Simulation summary

Task: estimate the DFT-r2SCAN result for Nd₅NSe₄(1 0 3) surface (P-1) (remark: on (103), N next to Nd, H to N and Nd).
Answer: E_a(NH₃* dissociation, r2SCAN) 0.59 eV and r2SCAN TS energy for NH₃ dissociation relative to the gas-phase molecule and clean surface -0.24 eV

Task: estimate the DFT-r2SCAN result for HgRuFe₂ (P4₂/mcm).
Answer: crystal density 11.65 g/cm³, energy above the lowest-energy combination of other phases 292 meV per atom, energy of cohesion 3.73 eV per atom and DOS(E_F) 0.76 per eV per atom

Task: estimate the DFT-r2SCAN result for TiBe₄PbO₇ (F-43m).
Answer: G 128 GPa and Young's modulus 319 GPa

Task: estimate the DFT-r2SCAN result for the (001) surface of Mo4PtGaN2 (P2/m).
Answer: r2SCAN-calculated hydrogen adsorption energy ΔE_H -0.19 eV

Q: What does r2SCAN+rVV10 give for α-zirconium molybdate?
A: The bulk modulus is 35 GPa.
In experiments on ZrMo2O8 (P-31c), the bulk modulus is 17 GPa (α).

Q: What does DFT-r2SCAN give for Rb2Sc6S9 (P-31m)?
A: The V/N is 23.4 Å3/atom.

Q: What does DFT-r2SCAN give for BaCeO₆ (Pm-3)?
A: The V/N is 12.8 Å3/atom.

Q: What does r2SCAN+rVV10 give for Zr₂As(1 1 2) surface (I4/mmm)?
A: The surface energy γ is 1.61 J m-2.